Simulation summary

| Crystal | Symmetry | System | Functional | Remark | Result |
|---|---|---|---|---|---|
| rhombohedral Ge$_{2}$In$_{2}$STe$_{4}$ | No. 160 | - | rev-vdW-DF2 | - | electronic density of states near the Fermi level (within about 0.2 eV) 0.295 states/eV per atom |
| cubic Pt$_{3}$Au | No. 221 | constrained to the Fe$_{3}$Au lattice | AM05 | doubtful | electronic density of states near the Fermi level (within about 0.2 eV) 0.872 states/eV per atom |
| A15 trimolybdenum silicide | No. 223 | shear strain of +1.5% between the [110] and [001] directions | GGA-PBEsol | doubtful | electronic density of states near the Fermi level (within about 0.2 eV) 0.490 states/eV per atom |
| rhombohedral ordered Si$_{2.5}$Sn$_{0.5}$C$_{2}$ | No. 160 | pressure: 10 GPa | GFN1-xTB (tight binding) | - | electronic density of states near the Fermi level (within about 0.2 eV) 0.342 states/eV per atom |
| NiSe | P63mc | - | GGA-PBE | - | electronic density of states near the Fermi level (within about 0.2 eV) 1.149 states/eV per atom; average band velocity magnitude at E$_{F}$ 3.304 10⁵ m/s |
| monoclinic CoNi$_{3}$Si$_{4}$ | No. 6 | - | GGA-PBE | - | electronic density of states near the Fermi level (within about 0.2 eV) 0.277 states/eV per atom |
| orthorhombic In$_{3}$Sb | No. 25 | - | LDA | - | electronic density of states near the Fermi level (within about 0.2 eV) 0.462 states/eV per atom; average band velocity magnitude at E$_{F}$ 7.734 10⁵ m/s |
| tetragonal Co$_{2}$NiCu | No. 139 | - | AM05 | - | electronic density of states near the Fermi level (within about 0.2 eV) 1.178 states/eV per atom; average band velocity magnitude at E$_{F}$ 2.637 10⁵ m/s; degree of spin polarisation around E$_{F}$ -71.32 %; largest single-site spin moment (m$_{max}$) 1.585 μ_B |